Compound  System  Method  Remark  Initial-state ΔBE(In 1s) vs. the In mean in the defect-free film [eV]  Initial-state contribution to the In 1s binding energy shift, referenced to the same atom with no defect present [eV]
amorphous mixed oxide of indium, gallium and zinc in the atomic proportions 2:2:1  In atom (bonded to 5 O; 3.27 Å from the defect) at interstitial H (charge +1; as a hydroxyl; nearest metals In at 2.4 Å, In at 2.6 Å, Ga at 2.7 Å, In at 3.1 Å and In at 3.3 Å)  r2SCAN  not checked against measurements; a learned potential made the glass; includes a lasting rearrangement of the glass; without the cell's charged background, about 0.2 eV higher per unit of positive charge; with the core hole its sign may differ  0.22  0.06
amorphous ternary oxide containing indium and zinc in a mole ratio of 5 to 1  In atom (bonded to 6 O; 3.04 Å from the defect) at interstitial H (charge -1; as H on metal; nearest metals In at 1.8 Å, In at 2.6 Å, In at 2.7 Å, In at 3.0 Å and In at 3.1 Å)  r2SCAN  not checked against measurements; a learned potential made the glass; usually not the lowest form at this charge; without the cell's charged background, about 0.2 eV higher per unit of positive charge; with the core hole its sign may differ  0.20  -0.11
InGaZnO$_{4}$ (amorphous, low density, 5.24 g/cm³)  In atom (bonded to 6 O; 3.83 Å from the defect) (the higher in shift of 2 such) at an O vacancy holding one H (charge +1; as H on metal; the missing O was bonded to 2 In and 1 Zn; nearest metals In at 2.0 Å, In at 2.1 Å, Zn at 2.2 Å, Zn at 3.1 Å and Ga at 3.2 Å)  r2SCAN  not checked against measurements; a learned potential made the glass; without the cell's charged background, about 0.2 eV higher per unit of positive charge; with the core hole its sign may differ  0.15  0.29
amorphous ternary oxide containing indium and zinc in a mole ratio of 1 to 1  In atom (bonded to 6 O; 2.59 Å from the defect) at interstitial H (charge +1; as a hydroxyl; nearest metals In at 2.3 Å, Zn at 2.5 Å, In at 2.6 Å, In at 2.6 Å and In at 2.9 Å)  r2SCAN  not checked against measurements; a learned potential made the glass; without the cell's charged background, about 0.2 eV higher per unit of positive charge; with the core hole its sign may differ  0.41  0.21